Computed values

Formula	System	Functional	Remark	Result
Mo at the Cu(111)/TiN(111) coincidence interface with Ti-terminated TiN	interfacial solute density of one atom per 0.66 nm², 4:3 surface cells in coincidence at 30°, TiN side strained by -2.4% and -2.4%	r2SCAN	not checked against measurements; an idealized interface, with no sites tried inside the TiN	E_seg at the most favorable segregation site, relative to a substitutional site in bulk Cu (negative if bound) -1.00 eV
Ni at the Σ13 (320)[001] symmetric tilt grain boundary in fcc Cu	substituting for Cu 2.5 Å from the boundary plane, one solute atom per 0.69 nm²	r2SCAN	this method missed its lab check	solute segregation energy, referenced to a substitutional site in bulk Cu (negative values favour segregation) 0.03 eV